First-principles data

Formula  Space group  Method  Result
Rb2CoVS4  Fddd, #70  r2SCAN+rVV10 shifted to the HSE06 gap  static refractive index n(0) 2.32; high-frequency dielectric constant 5.39; index of refraction at 589 nm 2.24; long-wavelength birefringence 0.569; 589 nm birefringence 0.111; photon energy hν at the 1 per micron onset of direct absorption 1.75 eV
Ca2Au3InAl4  P-4m2, #115  r2SCAN  calcium 3d density of states at the Fermi energy per eV per calcium atom 0.43; gold 5d density of states at the Fermi energy per eV per gold atom 0.093; indium 5s density of states at the Fermi energy per eV per indium atom 0.037; indium 5p density of states at the Fermi energy per eV per indium atom 0.28; aluminum 3p density of states at the Fermi energy per eV per aluminum atom 0.48